Calculated properties

- Si<sub>0.5</sub>Ge<sub>0.5</sub>(100)-(2×1) with one H per dimer atom, after adsorption of 1.6 HCl per nm², 1.23 nm² cell: r2SCAN+rVV10 (remark: a rebuilt layer, which a real surface needn't reach; from a provisional projection; one random arrangement of the alloy) pre-modification mean ICOHP of intact back-bonds to Ge and Si at surface Si sites that receive 1 added Cl -5.31 eV, ICOHP_avg of unbroken back bonds to Ge and Si (modified surface, surface Si bonded to 1 added Cl) -5.29 eV